First-principles data

According to RPBE, a N3≡Ga• dangling bond near the SiO₂/GaN polar-face interfaces (0.7 Å into the GaN from interface 1, the Ga face, (0001), of GaN against SiO2, total charge 0, reaction: among the atoms of Ga• + H2S, a step that breaks Ga-O, Ga-O and S-H and forms Ga-H and Ga-S) (remark: one path at one site in one model; a more direct path may be much lower; the top is that of the reactants' approach, before the bond breaks; not checked against measurements) has an apparent activation energy relative to the separated neutral dangling bond and gas-phase H₂S of 2.19 eV.